Computed values

| Formula | Symmetry | System | Functional | Remark | Result |
|---|---|---|---|---|---|
| WGeO$_{4}$ | #52 | - | r²SCAN | - | computed smallest direct gap 1.424 eV |
| Sn$_{2}$VTi$_{5}$O$_{2}$ | #38 | 3 GPa | r²SCAN | - | longest O bond length in the first coordination shell 2.089 angstrom; volume change -2.087 % |
| GaAlAs2 | Pmc21 | - | HSE06 | - | ΔE$_{f}$ -0.55 eV per atom |
| Mg8TiSi3O16 | Pm | - | GW (G₀W₀@r2SCAN) | - | computed bandgap 7.95 eV |
| NbTiSb | #139 | - | PET-OMat-S (machine-learned potential) | - | VRH shear modulus G 36.88 GPa; Young's modulus (Voigt–Reuss–Hill average) 100.4 GPa; total energy with respect to the I4mm structure -68.44 meV per atom; Voigt-Reuss-Hill Poisson ratio ν$_{VRH}$ 0.361 |
| CoGdC$_{2}$ | #9 | - | SevenNet-l3i5 (machine-learned potential) | - | VRH shear modulus G 62.74 GPa; Young's modulus (Voigt–Reuss–Hill average) 166.0 GPa; Voigt-Reuss-Hill Poisson ratio ν$_{VRH}$ 0.323; longitudinal wave velocity of the polycrystalline aggregate 5.472 km/s; isotropic aggregate V$_{S}$ 2.797 km/s; Θ$_{D}$ (elastic) 402.7 K |
| IrRh2Pt12 | I4/m | at 10 GPa | PBEsol | - | electronic density of states near the Fermi level (within about 0.4 eV) 1.456 states/eV per atom |
| CuPt$_{4}$Co$_{3}$ | #123 | - | MACE-MPA-0 (machine-learned potential) | without LO-TO splitting | maximum zone-center phonon frequency (no LO-TO splitting) 224 cm⁻¹ |